Computed values

| compound | space group | case | method | remark | electron effective mass m* [m_e] | experimental value |
|---|---|---|---|---|---|---|
| SnPbLi₂S₂Se₂ | P4̄2₁m | - | HLE16 | - | 3.17 | - |
| C₁₈H₁₆N₂O₄ | P1̄ | - | HSE06+D3 | doubtful | 2.96 | - |
| YbSbO₄ | I4₁/amd | - | mBJ | - | 0.49 | - |
| CaSc2O4 | Fd-3m | - | TPSS | - | 0.85 | - |
| Ga₂STe₂ | Imm2 | +0.75% biaxial strain in the (100) plane | r2SCAN | doubtful | 0.32 | - |
| Ga5Al3Se7S | P3m1 | - | mTASK | doubtful | 0.36 | - |
| C₅FeO₅ | C2/c | +1% biaxial strain in the (001) plane | r2SCAN+D3(BJ) | - | 3.86 | - |
| PbSrCl₆ | R3̄m | - | HSE06+D3 | - | 0.38 | - |
| Zn₄MgSe₄Te | Imm2 | -2.4% biaxial strain in the (001) plane | r2SCAN | - | 0.14 | - |
| Sc₂CF₂ | R3̄m | - | r2SCAN+D3(BJ) | - | 0.68 | - |
| 15R-silicon carbide | R3m | - | GFN1-xTB (tight binding) | - | 0.55 | electron mass 1 m_e (15R) |
| TaYZnSrO₆ | F4̄3m | - | SCAN | - | 0.77 | - |
| HgSnSeTe | P63mc | - | rev-vdW-DF2 | doubtful: the gap is so narrow that the bands may be inverted | 0.30 | - |
| C₄H₁₅B₁₁Br₆Si | P1̄ | - | r2SCAN+rVV10 | - | 0.99 | - |
| HfSeI₂ | R3m | - | PBEsol | doubtful: it relaxed to a cell whose proportions differ from the given one's by over 8% | 1.14 | - |
| Ge₅Si₂ | R3m | at 3 GPa | LAK | - | 0.28 | - |
| Al₂GaInAu₄S₈ | Amm2 | - | TASK | - | 0.21 | - |
| Zn₇CdS₅Se₃ | P3m1 | - | HLE16 | - | 0.26 | - |
| CaTiPb2O6 | P4mm | +1.5% biaxial strain in the (001) plane | GLLB-SC | - | 0.38 | - |
| GaAgSTe | Ima2 | at 4.5 GPa | PBEsol | doubtful: the gap is so narrow that the bands may be inverted | 0.23 | - |
| WGd₂O₆ | I4̄2m | - | MVS | - | 2.63 | - |
| wolframite-type magnesium tungstate | - | +1% biaxial strain in the (001) plane | LDA | - | 2.00 | - |
| Hg₂Cs₂Br₂I₃Cl | Pm | +1.6% uniaxial strain along [001] | LDA | doubtful: the cell may not be fully relaxed | 0.39 | - |
| NbAlSc₂O₇ | C2/m | C2/m order with 100% unlike pairs | SCAN | - | 1.95 | - |
| GaAuAg₂F₆ | C2/m | - | HSE06 | - | 0.82 | - |
| Mg₈SeTe₇ | Pmm2 | +3% uniaxial strain along [010] | mTASK | - | 0.37 | - |
| C₂N₂S₂Se | Pnma | at 0.5 GPa | HSE06+D3(BJ) | - | 0.75 | - |
| Zn₄PbTe₅ | I4̄m2 | - | PBEsol | - | 0.25 | - |
| lead(IV) sulfide | P6₃mc | - | r2SCAN+rVV10 | doubtful: the gap is so narrow that the bands may be inverted | 0.29 | - |
| C8H6N2O2S4 | P-1 | at 6 GPa | r2SCAN+D3(BJ) | - | 0.45 | - |
| HgB₂C₈N₈ | P3̄m1 | - | rev-vdW-DF2 | - | 1.43 | - |
| Sn₂CaTe₃ | P3̄m1 | +1% biaxial strain in the (0001) plane | r2SCAN | - | 0.19 | - |